* zircon-type hafnium silicate, pair made of F substituting for O and Ti substituting for Hf, charge -1, Cs symmetry: r2SCAN F-Si bond distance at the defect site 1.642 Å, net integrated spin magnetization 2 μ_B
* niobium carbide (space group Fm-3m), oxygen trapped by the niobium vacancy: r²SCAN+rVV10 on rescaled r²SCAN geometries (remark: not checked against measurements) log₁₀ c_v for 50% O trapping at 100 °C (c_v in vacancies per host atom) -51.7, log₁₀ c_v for 50% O trapping at 400 °C (c_v in vacancies per host atom) -28.7, log₁₀ c_v for 50% O trapping at 800 °C (c_v in vacancies per host atom) -18.0